Computed values

Q: What does DFT-r2SCAN give for Si (Fd-3m) with Se on 1.56% of the Si sites (7.7×10²⁰ cm⁻³) (periodic array of neutral dopants, at the undoped r2SCAN lattice, no spin-orbit coupling) (remark: not checked against measurements; its carriers are neither clearly free nor bound)?
A: The calculated mean height above the valence band edge of the impurity band in the forbidden gap is 0.80 eV, the calculated onset of the in-gap impurity band (VBM set to zero) is 0.36 eV, the calculated highest energy of the in-gap dopant band relative to the VB edge is 0.98 eV, the electron occupancy of the impurity band in the bandgap is 89 %, the projection of the in-gap impurity band onto the Se atom is 13 % and the degree of localisation of the in-gap impurity band on the atoms neighbouring Se is 36 %.

Task: estimate the LAK on r2SCAN geometries result for MgZnO₂ (Pmc21) with Si replacing 12.5% of the Zn atoms, i.e. 2.6×10²¹ Si atoms per cm³ (ordered alloy, periodic array of neutral dopants, at the undoped r2SCAN lattice, site symmetry m, no spin-orbit coupling) (remark: not checked against measurements; the host is distorted throughout the cell; the valence band edge is ill-defined).
Answer: calculated mean height above the valence band edge of the impurity band in the forbidden gap 2.32 eV, calculated onset of the in-gap impurity band (VBM set to zero) 1.73 eV, calculated highest energy of the in-gap dopant band relative to the VB edge 2.50 eV, electron occupancy of the impurity band in the bandgap 100 %, projection of the in-gap impurity band onto the Si atom 2 % and degree of localisation of the in-gap impurity band on the atoms neighbouring Si 2 %

Q: What does TASK on r2SCAN geometries give for GaN (P63mc) with As on 1.39% of the N sites (6.1×10²⁰ cm⁻³) (periodic array of neutral dopants, at the undoped r2SCAN lattice, no spin-orbit coupling) (remark: not checked against measurements)?
A: The calculated mean height above the valence band edge of the impurity band in the forbidden gap is 0.12 eV, the calculated onset of the in-gap impurity band (VBM set to zero) is 0.04 eV, the calculated highest energy of the in-gap dopant band relative to the VB edge is 0.23 eV, the electron occupancy of the impurity band in the bandgap is 100 %, the projection of the in-gap impurity band onto the As atom is 20 % and the degree of localisation of the in-gap impurity band on the atoms neighbouring As is 13 %.